Relaxed structures from a DFT study of Ni(PF3)4 adsorbed on Al-terminated Ni2Al3(10-11)

They can include metastable forms and reference structures, such as a clean host or a free molecule. Learned potentials proposed many of the starting structures, and made any amorphous part.

A slab (Al96F12Ni49P4), relaxed in rev-vdW-DF2 with the first 80 atoms held:
161
Lattice="14.4624 0 0 -5.5086 13.3723 0 0 0 30" pbc="T T F"
Al 3.022 0.398 6
Al 11.372 2.069 6
Al 5.26 3.741 6
Al -0.852 5.412 6
Al 7.498 7.084 6
Al 1.386 8.755 6
Al 9.737 10.427 6
Al 3.625 12.099 6
Al 5.679 1.039 6.107
Al 8.526 1.554 6.054
Al -0.432 2.711 6.107
Al 2.414 3.226 6.054
Al 7.918 4.382 6.107
Al 10.764 4.897 6.054
Al 1.806 6.054 6.107
Al 4.652 6.569 6.054
Al 10.156 7.725 6.107
Al -1.46 8.24 6.054
Al 4.044 9.397 6.107
Al 6.891 9.912 6.054
Al -2.068 11.068 6.107
Al 0.779 11.583 6.054
Al 6.283 12.74 6.107
Al -5.333 13.255 6.054
Ni 1.365 1.507 7.418
Ni 9.716 3.178 7.418
Ni 3.604 4.85 7.418
Ni -2.508 6.521 7.418
Ni 5.842 8.193 7.418
Ni -0.27 9.864 7.418
Ni 8.081 11.536 7.418
Ni 1.969 13.207 7.418
Ni 10.133 0.478 7.528
Ni 4.022 2.149 7.528
Ni 12.372 3.821 7.528
Ni 6.26 5.492 7.528
Ni 0.148 7.164 7.528
Ni 8.498 8.835 7.528
Ni 2.386 10.507 7.528
Ni -3.725 12.178 7.528
Al 5.819 0.945 8.839
Al -0.292 2.617 8.839
Al 8.058 4.288 8.839
Al 1.946 5.96 8.839
Al 10.296 7.631 8.839
Al 4.184 9.303 8.839
Al -1.928 10.974 8.839
Al 6.423 12.646 8.839
Al 2.973 0.43 8.892
Al 8.477 1.587 8.946
Al 11.324 2.102 8.892
Al 2.365 3.258 8.946
Al 5.212 3.773 8.892
Al 10.716 4.929 8.946
Al -0.9 5.445 8.892
Al 4.604 6.601 8.946
Al 7.45 7.116 8.892
Al -1.508 8.273 8.946
Al 1.338 8.788 8.892
Al 6.843 9.944 8.946
Al 9.689 10.459 8.892
Al 0.73 11.616 8.946
Al 3.577 12.131 8.892
Al -5.381 13.287 8.946
Ni 10.275 0.383 10.257
Ni 4.163 2.054 10.257
Ni 12.514 3.726 10.257
Ni 6.402 5.397 10.257
Ni 0.29 7.069 10.257
Ni 8.64 8.74 10.257
Ni 2.529 10.412 10.257
Ni -3.583 12.083 10.257
Ni 12.932 1.025 10.366
Ni 6.82 2.696 10.366
Ni 0.708 4.368 10.366
Ni 9.058 6.04 10.366
Ni 2.946 7.711 10.366
Ni -3.166 9.383 10.366
Ni 5.185 11.054 10.366
Ni -0.927 12.726 10.366
Al 8.607 1.499 11.648
Al 2.497 3.171 11.649
Al 10.845 4.841 11.649
Al 4.732 6.512 11.643
Al -1.377 8.188 11.643
Al 6.974 9.857 11.649
Al 0.86 11.527 11.647
Al -5.251 13.201 11.647
Al 5.79 0.964 11.723
Al -0.323 2.637 11.723
Al 8.029 4.307 11.721
Al 1.915 5.981 11.724
Al 10.266 7.652 11.723
Al 4.16 9.319 11.715
Al -1.955 10.994 11.723
Al 6.395 12.666 11.722
Al 2.938 0.454 11.778
Al 11.287 2.126 11.778
Al 5.176 3.796 11.779
Al -0.939 5.471 11.769
Al 7.413 7.14 11.779
Al 1.304 8.81 11.781
Al 9.653 10.484 11.778
Al 3.541 12.154 11.779
Ni 13.109 0.906 13.205
Ni 6.995 2.578 13.206
Ni 0.883 4.249 13.206
Ni 9.232 5.923 13.204
Ni 3.128 7.59 13.203
Ni -2.988 9.264 13.205
Ni 5.362 10.939 13.202
Ni -0.748 12.606 13.207
Ni 1.285 1.561 13.281
Ni 9.631 3.235 13.281
Ni 3.52 4.904 13.282
Ni -2.593 6.575 13.278
Ni 5.759 8.25 13.282
Ni -0.351 9.918 13.282
Ni 8 11.591 13.28
Ni 1.888 13.262 13.28
Al 8.789 1.38 14.439
Al 2.671 3.053 14.444
Al 11.02 4.724 14.442
Al 4.931 6.382 14.424
Al -1.193 8.059 14.427
Al 7.149 9.741 14.441
Al 1.053 11.399 14.435
Al -5.066 13.076 14.438
Al 3.044 0.387 14.492
Al 5.623 1.075 14.492
Al 11.392 2.061 14.492
Al -0.492 2.747 14.491
Al 5.272 3.718 14.494
Al 7.846 4.43 14.485
Al -0.84 5.394 14.472
Al 1.741 6.097 14.489
Al 7.523 7.081 14.495
Al 10.1 7.765 14.493
Al 1.406 8.734 14.492
Al 3.972 9.448 14.469
Al 9.755 10.411 14.492
Al -2.128 11.109 14.489
Al 3.648 12.094 14.495
Al 6.223 12.783 14.489
F 3.81 6.512 17.525
F -1.242 8.494 17.668
F 1.323 4.424 17.78
F 3.647 8.863 17.92
F 0.553 10.056 17.893
F -0.906 5.269 17.981
P 3.201 7.508 18.597
P -0.032 8.797 18.645
P 0.483 5.376 18.723
Ni 1.236 7.252 19.282
F 4.371 7.407 19.656
F -0.854 9.575 19.749
F 0.192 4.327 19.87
P 1.29 7.315 21.383
F 1.834 8.609 22.102
F 2.15 6.246 22.162
F -0.055 7.157 22.191

A slab (Al96F12Ni49P4), relaxed in rev-vdW-DF2 with the first 80 atoms held:
161
Lattice="14.4624 0 0 -5.5086 13.3723 0 0 0 30" pbc="T T F"
Al 3.022 0.398 6
Al 11.372 2.069 6
Al 5.26 3.741 6
Al -0.852 5.412 6
Al 7.498 7.084 6
Al 1.386 8.755 6
Al 9.737 10.427 6
Al 3.625 12.099 6
Al 5.679 1.039 6.107
Al 8.526 1.554 6.054
Al -0.432 2.711 6.107
Al 2.414 3.226 6.054
Al 7.918 4.382 6.107
Al 10.764 4.897 6.054
Al 1.806 6.054 6.107
Al 4.652 6.569 6.054
Al 10.156 7.725 6.107
Al -1.46 8.24 6.054
Al 4.044 9.397 6.107
Al 6.891 9.912 6.054
Al -2.068 11.068 6.107
Al 0.779 11.583 6.054
Al 6.283 12.74 6.107
Al -5.333 13.255 6.054
Ni 1.365 1.507 7.418
Ni 9.716 3.178 7.418
Ni 3.604 4.85 7.418
Ni -2.508 6.521 7.418
Ni 5.842 8.193 7.418
Ni -0.27 9.864 7.418
Ni 8.081 11.536 7.418
Ni 1.969 13.207 7.418
Ni 10.133 0.478 7.528
Ni 4.022 2.149 7.528
Ni 12.372 3.821 7.528
Ni 6.26 5.492 7.528
Ni 0.148 7.164 7.528
Ni 8.498 8.835 7.528
Ni 2.386 10.507 7.528
Ni -3.725 12.178 7.528
Al 5.819 0.945 8.839
Al -0.292 2.617 8.839
Al 8.058 4.288 8.839
Al 1.946 5.96 8.839
Al 10.296 7.631 8.839
Al 4.184 9.303 8.839
Al -1.928 10.974 8.839
Al 6.423 12.646 8.839
Al 2.973 0.43 8.892
Al 8.477 1.587 8.946
Al 11.324 2.102 8.892
Al 2.365 3.258 8.946
Al 5.212 3.773 8.892
Al 10.716 4.929 8.946
Al -0.9 5.445 8.892
Al 4.604 6.601 8.946
Al 7.45 7.116 8.892
Al -1.508 8.273 8.946
Al 1.338 8.788 8.892
Al 6.843 9.944 8.946
Al 9.689 10.459 8.892
Al 0.73 11.616 8.946
Al 3.577 12.131 8.892
Al -5.381 13.287 8.946
Ni 10.275 0.383 10.257
Ni 4.163 2.054 10.257
Ni 12.514 3.726 10.257
Ni 6.402 5.397 10.257
Ni 0.29 7.069 10.257
Ni 8.64 8.74 10.257
Ni 2.529 10.412 10.257
Ni -3.583 12.083 10.257
Ni 12.932 1.025 10.366
Ni 6.82 2.696 10.366
Ni 0.708 4.368 10.366
Ni 9.058 6.04 10.366
Ni 2.946 7.711 10.366
Ni -3.166 9.383 10.366
Ni 5.185 11.054 10.366
Ni -0.927 12.726 10.366
Al 8.607 1.5 11.649
Al 2.495 3.171 11.643
Al 10.848 4.846 11.642
Al 4.736 6.515 11.649
Al -1.381 8.183 11.64
Al 6.972 9.857 11.647
Al 0.861 11.528 11.65
Al -5.251 13.198 11.649
Al 5.791 0.965 11.72
Al -0.319 2.634 11.717
Al 8.028 4.308 11.723
Al 1.922 5.976 11.714
Al 10.269 7.65 11.722
Al 4.154 9.324 11.725
Al -1.958 10.994 11.724
Al 6.394 12.665 11.723
Al 2.936 0.455 11.778
Al 11.287 2.127 11.775
Al 5.175 3.798 11.779
Al -0.93 5.465 11.792
Al 7.416 7.14 11.779
Al 1.3 8.812 11.774
Al 9.653 10.482 11.779
Al 3.54 12.156 11.777
Ni 13.106 0.905 13.205
Ni 6.994 2.58 13.206
Ni 0.888 4.247 13.202
Ni 9.238 5.918 13.207
Ni 3.123 7.596 13.206
Ni -2.984 9.261 13.209
Ni 5.363 10.935 13.207
Ni -0.754 12.61 13.203
Ni 1.28 1.562 13.28
Ni 9.632 3.231 13.28
Ni 3.519 4.908 13.281
Ni -2.588 6.575 13.279
Ni 5.763 8.246 13.28
Ni -0.35 9.922 13.279
Ni 8 11.589 13.281
Ni 1.883 13.264 13.281
Al 8.783 1.378 14.442
Al 2.691 3.04 14.424
Al 11.041 4.711 14.421
Al 4.911 6.397 14.443
Al -1.173 8.05 14.415
Al 7.162 9.73 14.437
Al 1.03 11.419 14.446
Al -5.077 13.082 14.443
Al 3.031 0.377 14.494
Al 5.606 1.088 14.484
Al 11.382 2.045 14.486
Al -0.506 2.758 14.473
Al 5.283 3.739 14.495
Al 7.862 4.42 14.493
Al -0.831 5.393 14.518
Al 1.726 6.109 14.467
Al 7.518 7.065 14.493
Al 10.096 7.765 14.486
Al 1.418 8.764 14.483
Al 3.996 9.434 14.497
Al 9.762 10.417 14.493
Al -2.123 11.105 14.493
Al 3.639 12.082 14.488
Al 6.222 12.776 14.492
F 11.044 5.206 17.633
F -1.637 8.012 17.555
F 0.875 3.123 17.681
F 2.138 5.15 17.712
F 0.703 8.098 18.047
F 12.044 3.075 18.063
P 1.03 4.42 18.574
P -0.617 7.474 18.645
P 12.019 4.526 18.682
Ni -0.657 5.467 19.251
F 1.993 3.803 19.666
F -0.897 8.577 19.741
F 10.945 4.257 19.811
P -0.596 5.45 21.353
F -0.775 4.08 22.115
F 0.707 5.948 22.09
F -1.651 6.298 22.161

A slab (Al96F12Ni49P4), relaxed in rev-vdW-DF2 with the first 80 atoms held:
161
Lattice="14.4624 0 0 -5.5086 13.3723 0 0 0 30" pbc="T T F"
Al 3.022 0.398 6
Al 11.372 2.069 6
Al 5.26 3.741 6
Al -0.852 5.412 6
Al 7.498 7.084 6
Al 1.386 8.755 6
Al 9.737 10.427 6
Al 3.625 12.099 6
Al 5.679 1.039 6.107
Al 8.526 1.554 6.054
Al -0.432 2.711 6.107
Al 2.414 3.226 6.054
Al 7.918 4.382 6.107
Al 10.764 4.897 6.054
Al 1.806 6.054 6.107
Al 4.652 6.569 6.054
Al 10.156 7.725 6.107
Al -1.46 8.24 6.054
Al 4.044 9.397 6.107
Al 6.891 9.912 6.054
Al -2.068 11.068 6.107
Al 0.779 11.583 6.054
Al 6.283 12.74 6.107
Al -5.333 13.255 6.054
Ni 1.365 1.507 7.418
Ni 9.716 3.178 7.418
Ni 3.604 4.85 7.418
Ni -2.508 6.521 7.418
Ni 5.842 8.193 7.418
Ni -0.27 9.864 7.418
Ni 8.081 11.536 7.418
Ni 1.969 13.207 7.418
Ni 10.133 0.478 7.528
Ni 4.022 2.149 7.528
Ni 12.372 3.821 7.528
Ni 6.26 5.492 7.528
Ni 0.148 7.164 7.528
Ni 8.498 8.835 7.528
Ni 2.386 10.507 7.528
Ni -3.725 12.178 7.528
Al 5.819 0.945 8.839
Al -0.292 2.617 8.839
Al 8.058 4.288 8.839
Al 1.946 5.96 8.839
Al 10.296 7.631 8.839
Al 4.184 9.303 8.839
Al -1.928 10.974 8.839
Al 6.423 12.646 8.839
Al 2.973 0.43 8.892
Al 8.477 1.587 8.946
Al 11.324 2.102 8.892
Al 2.365 3.258 8.946
Al 5.212 3.773 8.892
Al 10.716 4.929 8.946
Al -0.9 5.445 8.892
Al 4.604 6.601 8.946
Al 7.45 7.116 8.892
Al -1.508 8.273 8.946
Al 1.338 8.788 8.892
Al 6.843 9.944 8.946
Al 9.689 10.459 8.892
Al 0.73 11.616 8.946
Al 3.577 12.131 8.892
Al -5.381 13.287 8.946
Ni 10.275 0.383 10.257
Ni 4.163 2.054 10.257
Ni 12.514 3.726 10.257
Ni 6.402 5.397 10.257
Ni 0.29 7.069 10.257
Ni 8.64 8.74 10.257
Ni 2.529 10.412 10.257
Ni -3.583 12.083 10.257
Ni 12.932 1.025 10.366
Ni 6.82 2.696 10.366
Ni 0.708 4.368 10.366
Ni 9.058 6.04 10.366
Ni 2.946 7.711 10.366
Ni -3.166 9.383 10.366
Ni 5.185 11.054 10.366
Ni -0.927 12.726 10.366
Al 8.609 1.5 11.649
Al 2.493 3.167 11.642
Al 10.846 4.842 11.647
Al 4.734 6.514 11.649
Al -1.378 8.184 11.649
Al 6.973 9.857 11.649
Al 0.86 11.529 11.643
Al -5.25 13.204 11.641
Al 5.794 0.963 11.716
Al -0.32 2.635 11.722
Al 8.029 4.308 11.723
Al 1.916 5.979 11.723
Al 10.266 7.651 11.724
Al 4.155 9.322 11.721
Al -1.952 10.99 11.715
Al 6.394 12.666 11.723
Al 2.943 0.45 11.792
Al 11.289 2.126 11.779
Al 5.174 3.797 11.775
Al -0.936 5.467 11.779
Al 7.413 7.141 11.777
Al 1.301 8.812 11.779
Al 9.652 10.485 11.774
Al 3.54 12.156 11.778
Ni 13.113 0.903 13.208
Ni 6.997 2.581 13.205
Ni 0.888 4.248 13.207
Ni 9.236 5.92 13.206
Ni 3.12 7.595 13.205
Ni -2.991 9.263 13.206
Ni 5.358 10.938 13.204
Ni -0.746 12.605 13.201
Ni 1.286 1.56 13.28
Ni 9.636 3.232 13.281
Ni 3.523 4.907 13.28
Ni -2.588 6.574 13.28
Ni 5.757 8.25 13.281
Ni -0.356 9.92 13.281
Ni 7.997 11.588 13.28
Ni 1.886 13.265 13.28
Al 8.785 1.382 14.443
Al 2.691 3.04 14.422
Al 11.033 4.717 14.438
Al 4.911 6.399 14.442
Al -1.201 8.066 14.442
Al 7.142 9.74 14.444
Al 1.057 11.398 14.422
Al -5.051 13.065 14.417
Al 3.047 0.384 14.516
Al 5.607 1.089 14.472
Al 11.392 2.052 14.493
Al -0.491 2.75 14.487
Al 5.287 3.741 14.485
Al 7.863 4.424 14.492
Al -0.829 5.4 14.493
Al 1.749 6.091 14.492
Al 7.518 7.074 14.489
Al 10.101 7.757 14.495
Al 1.397 8.735 14.495
Al 3.972 9.446 14.485
Al 9.743 10.397 14.483
Al -2.147 11.12 14.467
Al 3.648 12.097 14.494
Al 6.227 12.778 14.493
F 0.355 0.141 17.574
F 2.326 2.83 17.638
F 0.318 12.965 17.644
F -1.101 11.044 17.698
F -4.366 11.305 18.047
F 4.676 2.679 18.066
P -0.821 12.347 18.552
P 3.317 2.168 18.683
P -4.267 12.759 18.651
Ni 3.1 0.159 19.244
F 0.119 11.682 19.635
F 3.174 3.26 19.817
F 9.079 12.606 19.759
P 3.157 0.095 21.345
F 4.44 0.626 22.094
F -2.478 12.075 22.076
F 2.069 0.884 22.17

A slab (Al96F12Ni49P4), relaxed in rev-vdW-DF2 with the first 80 atoms held:
161
Lattice="14.4624 0 0 -5.5086 13.3723 0 0 0 30" pbc="T T F"
Al 3.022 0.398 6
Al 11.372 2.069 6
Al 5.26 3.741 6
Al -0.852 5.412 6
Al 7.498 7.084 6
Al 1.386 8.755 6
Al 9.737 10.427 6
Al 3.625 12.099 6
Al 5.679 1.039 6.107
Al 8.526 1.554 6.054
Al -0.432 2.711 6.107
Al 2.414 3.226 6.054
Al 7.918 4.382 6.107
Al 10.764 4.897 6.054
Al 1.806 6.054 6.107
Al 4.652 6.569 6.054
Al 10.156 7.725 6.107
Al -1.46 8.24 6.054
Al 4.044 9.397 6.107
Al 6.891 9.912 6.054
Al -2.068 11.068 6.107
Al 0.779 11.583 6.054
Al 6.283 12.74 6.107
Al -5.333 13.255 6.054
Ni 1.365 1.507 7.418
Ni 9.716 3.178 7.418
Ni 3.604 4.85 7.418
Ni -2.508 6.521 7.418
Ni 5.842 8.193 7.418
Ni -0.27 9.864 7.418
Ni 8.081 11.536 7.418
Ni 1.969 13.207 7.418
Ni 10.133 0.478 7.528
Ni 4.022 2.149 7.528
Ni 12.372 3.821 7.528
Ni 6.26 5.492 7.528
Ni 0.148 7.164 7.528
Ni 8.498 8.835 7.528
Ni 2.386 10.507 7.528
Ni -3.725 12.178 7.528
Al 5.819 0.945 8.839
Al -0.292 2.617 8.839
Al 8.058 4.288 8.839
Al 1.946 5.96 8.839
Al 10.296 7.631 8.839
Al 4.184 9.303 8.839
Al -1.928 10.974 8.839
Al 6.423 12.646 8.839
Al 2.973 0.43 8.892
Al 8.477 1.587 8.946
Al 11.324 2.102 8.892
Al 2.365 3.258 8.946
Al 5.212 3.773 8.892
Al 10.716 4.929 8.946
Al -0.9 5.445 8.892
Al 4.604 6.601 8.946
Al 7.45 7.116 8.892
Al -1.508 8.273 8.946
Al 1.338 8.788 8.892
Al 6.843 9.944 8.946
Al 9.689 10.459 8.892
Al 0.73 11.616 8.946
Al 3.577 12.131 8.892
Al -5.381 13.287 8.946
Ni 10.275 0.383 10.257
Ni 4.163 2.054 10.257
Ni 12.514 3.726 10.257
Ni 6.402 5.397 10.257
Ni 0.29 7.069 10.257
Ni 8.64 8.74 10.257
Ni 2.529 10.412 10.257
Ni -3.583 12.083 10.257
Ni 12.932 1.025 10.366
Ni 6.82 2.696 10.366
Ni 0.708 4.368 10.366
Ni 9.058 6.04 10.366
Ni 2.946 7.711 10.366
Ni -3.166 9.383 10.366
Ni 5.185 11.054 10.366
Ni -0.927 12.726 10.366
Al 8.608 1.5 11.647
Al 2.494 3.171 11.648
Al 10.846 4.84 11.649
Al 4.735 6.514 11.65
Al -1.378 8.185 11.644
Al 6.973 9.861 11.639
Al 0.862 11.529 11.649
Al -5.253 13.196 11.644
Al 5.791 0.964 11.722
Al -0.322 2.636 11.723
Al 8.025 4.31 11.726
Al 1.916 5.979 11.72
Al 10.274 7.646 11.711
Al 4.155 9.324 11.723
Al -1.954 10.993 11.718
Al 6.395 12.664 11.723
Al 2.936 0.454 11.776
Al 11.289 2.124 11.778
Al 5.174 3.797 11.776
Al -0.937 5.469 11.78
Al 7.413 7.143 11.773
Al 1.302 8.812 11.778
Al 9.657 10.479 11.791
Al 3.542 12.155 11.779
Ni 13.111 0.905 13.205
Ni 6.998 2.577 13.206
Ni 0.882 4.251 13.207
Ni 9.232 5.919 13.205
Ni 3.117 7.596 13.2
Ni -2.985 9.262 13.2
Ni 5.367 10.931 13.21
Ni -0.751 12.61 13.204
Ni 1.284 1.563 13.28
Ni 9.637 3.23 13.278
Ni 3.518 4.907 13.28
Ni -2.596 6.578 13.283
Ni 5.758 8.245 13.279
Ni -0.352 9.921 13.279
Ni 8.001 11.589 13.279
Ni 1.888 13.262 13.282
Al 8.795 1.373 14.437
Al 2.68 3.05 14.438
Al 11.021 4.723 14.442
Al 4.894 6.402 14.448
Al -1.184 8.056 14.426
Al 7.181 9.715 14.412
Al 1.036 11.411 14.443
Al -5.064 13.076 14.429
Al 3.043 0.39 14.487
Al 5.617 1.085 14.488
Al 11.395 2.058 14.492
Al -0.49 2.748 14.492
Al 5.284 3.739 14.488
Al 7.87 4.409 14.5
Al -0.842 5.393 14.495
Al 1.733 6.103 14.484
Al 7.497 7.044 14.48
Al 10.066 7.783 14.458
Al 1.409 8.753 14.494
Al 3.988 9.434 14.493
Al 9.767 10.421 14.515
Al -2.132 11.113 14.478
Al 3.644 12.08 14.492
Al 6.224 12.779 14.488
F 6.907 10.069 17.538
F -2.185 9.172 17.588
F 10.766 7.324 17.692
F 8.996 12.65 17.753
F 7.525 7.808 18.009
F -3.12 12.31 18.08
P -3.33 8.616 18.529
P 7.721 9.248 18.624
P -4.489 11.885 18.736
Ni 9.621 9.88 19.247
F -2.397 7.911 19.594
F 6.579 9.171 19.714
F -4.504 12.948 19.906
P 9.657 9.76 21.346
F 9.515 8.349 22.038
F -3.526 10.262 22.12
F 8.567 10.533 22.183
